Simulation summary

According to r2SCAN meta-GGA, In2GaNSb2 (P3m1) ((11-20) biaxial strain, ε = -1.5%) has a lattice strain Δd/d_0 of the (11-20) planes of 1.401 %.
According to r2SCAN+SOC, scheelite-type SrMoO4 has a computed minimum vertical band gap of 4.157 eV.
At the GFN1-xTB (tight binding) level, wurtzite SiC (+4.5% shear deformation between [1-100] and [0001]) shows an E_strain of 7.663 meV atom⁻¹ and a τ of 4.814 GPa.
At the DFT-LDA level, SrAgBi (I41md) (remark: doubtful: it includes the strain energy of another functional's geometry) shows an enthalpy of formation of -0.53 eV per atom.
According to GFN1-xTB (tight binding), Pb3MgSe2Te2 (R3m) ((10-10) biaxial strain, ε = +2%) has a lowest zone-centre optic mode frequency (negative when imaginary) of 41.80 cm⁻¹.
According to HSE06 hybrid DFT, Y2HfIn3 (P4/mmm) has a computed band gap of 0.00 eV.
At the DFT-LDA level, LiTaN2 (I-42d) shows an electron effective mass m* of 0.49 m_e.
At the PET-OMat-S (machine-learned potential) level, PbSnSSe (R3m) shows an enthalpy of formation of -0.49 eV per atom.
According to r2SCAN meta-GGA, Zr2CuH2 (I4/mmm) has an atomic volume of 12.5 Å^3/atom.
At the PET-MAD-S 1.6 (machine-learned potential) level, SrGeBr6 (Fm-3m) shows a Hill-averaged shear modulus G_H of 6.04 GPa, a VRH Young's modulus of 16.54 GPa, an elastic stiffness c11 of 52.46 GPa, an elastic stiffness c12 of 5.47 GPa, an elastic stiffness c44 of 1.21 GPa and a Hill-averaged Poisson ratio of 0.370.
At the r2SCAN+rVV10 level, AlB3N4 (Pm) (-1% uniaxial strain parallel to [001]) shows a length of lattice vector a of 4.459 angstrom, a lattice parameter b of 2.625 angstrom, a length of lattice vector c of 5.156 angstrom, a density of 3.203 g/cm³, a mean nearest-neighbour distance of 1.538 angstrom and a minimum first-shell distance around N of 1.470 angstrom.
According to r2SCAN meta-GGA, ordered Cs0.5Rb0.5Te (Pmc21) ((001) biaxial strain, ε = -1%) has an atomic volume of 42.9 Å^3/atom.
According to DFT (PBEsol), ordered Ba0.5Sr0.5Au2AgZn2 (C2/m) (at p = 3 GPa) has an atomic volume of 19.9 Å^3/atom.
At the r2SCAN+SOC level, Ca2AuPd (P4/mmm) shows an atomic volume of 22.4 Å^3/atom.
At the r2SCAN meta-GGA level, In2Al5As4P3 (R3m) (+1% biaxial strain in the (0001) plane) shows a length of lattice vector a of 4.076 angstrom, a length of lattice vector c of 69.06 angstrom, a density of 3.796 g/cm³, a mean nearest-neighbour distance of 2.453 angstrom, a minimum first-shell distance around In of 2.525 angstrom and a distance from indium to the furthest atom in its first coordination sphere of 2.570 angstrom.
According to HSE06 hybrid DFT, CuAgGeS2Te (Cm) ((010) biaxial strain, ε = +3%) has a computed minimum vertical band gap of 1.101 eV.